Computed values

Q: What does HSE06 hybrid DFT give for Li on B's site in h-BN (P63/mmc)?
A: The Li–N nearest-neighbour bond length for charge +1 is 1.95 Å and the Li displacement from the ideal lattice site, charge state +1 is 1.28 Å.

Q: What does optB88-vdW//rev-vdW-DF2 give for splitting of (CH3)2NNH2* into N(CH3)2* and NH2* on the (111) face of iridium with preadsorbed chlorine at 7.8 × 10¹⁴ cm⁻² (lateral cell area: 1.03 nm²) (remark: the same calculation in rev-vdW-DF2 missed its lab check on clean surfaces' barriers; the barrier may be too high, as the path starts above the reactants' lowest state; the saddle has no imaginary mode on a rigid slab; the layer rearranges into a higher form than its reference, and a lower one may exist; the search may have missed a lower arrangement of the layer; any barrier to entering the layer is left out)?
A: The E_a,app (from the gas-phase reactant) is 0.08 eV.